First-principles data

Q: What does r2SCAN+rVV10 give for C3H6Cl4CuN2O in P21/c?
A: The bulk over shear modulus is 2.73, the longitudinal sound speed is 3.50 km/s, the transverse sound speed is 1.73 km/s, the mean sound speed is 1.95 km/s, the Debye temperature is 247 K and the minimum lattice thermal conductivity is 0.71 W/(m K).

Q: What does DFT-r2SCAN give for cubic Fe2NbSn in No. 225 (remark: metallic, and in good metals electrons carry most of the heat)?
A: The bulk over shear modulus is 1.80, the longitudinal sound speed is 5.42 km/s, the transverse sound speed is 3.06 km/s, the mean sound speed is 3.41 km/s, the Debye temperature is 412 K and the minimum lattice thermal conductivity is 1.1 W/(m K).